Calculated properties

Q: What does r²SCAN on r²SCAN+rVV10 geometries give for reacted Hf(NEt2)4 (turned into C16H41HfN4 (with H from the slab, on O)) on hydroxylated (-111) surface of monoclinic ZrO2 with 4.5 bridging OH groups per nm² (coverage 0.56 per nm²) (remark: other products may be lower)?
A: The vacuum-level shift upon adsorption (vs. the adsorbate-free surface) is -0.23 eV.

Q: What does r²SCAN on r²SCAN+rVV10 geometries give for the adsorbed product of the step O-H* + InMe3 → O-InMe2* + CH4 on OH/H-terminated Si0.5Ge0.5(100) (OH on Si and H on Ge of each dimer, alternating sides along the row) (coverage 0.82 per nm²) (remark: one random arrangement of the alloy; the product may have lower forms)?
A: The vacuum-level shift upon adsorption (vs. the adsorbate-free surface) is -0.24 eV.

Task: estimate the r²SCAN on r²SCAN+rVV10 geometries result for the adsorbed product of the step O-H* + AlMe2(OiPr) → O-AlMe(OiPr)* + CH4 on amorphous SiO2 bearing 4.1 OH groups per square nanometer (coverage 0.69 per nm²) (remark: one small patch, and a learned potential made the glass; the surface is metastable, as it has a lower form; the product may have lower forms).
Answer: vacuum-level shift upon adsorption (vs. the adsorbate-free surface) -0.10 eV

Q: What does r²SCAN on r²SCAN+rVV10 geometries give for the adsorbed product of the step OH* + N2H4 → NHNH2* + H2O on hydroxylated anatase TiO2(001) slab with 4.7 terminally bound OH per nm² of surface (coverage 0.78 per nm²) (remark: the real surface's full reconstruction is left out; the product may have lower forms)?
A: The vacuum-level shift upon adsorption (vs. the adsorbate-free surface) is -0.59 eV.

Q: What does r²SCAN on r²SCAN+rVV10 geometries give for reacted H2O2 (split into 2 × OH (on Si)) on H-terminated Si(110) (one H per top-layer Si atom) (coverage 0.80 per nm²) (remark: other products may be lower)?
A: The vacuum-level shift upon adsorption (vs. the adsorbate-free surface) is -0.27 eV.